## orthorhombic BaSmRu (Pbcm)
PBEsol results
volume per atom: 28.1 A^3/atom

## hexagonal TaRuGe (P6̄2m)
PBE results
volume per atom: 15.6 A^3/atom

## hexagonal LaRh₂Ga₃ (P6/mmm)
PBE results
volume per atom: 18.3 A^3/atom

## LuPt3O4 (Pm-3n), no spin
r2SCAN results
volume per atom: 12.5 A^3/atom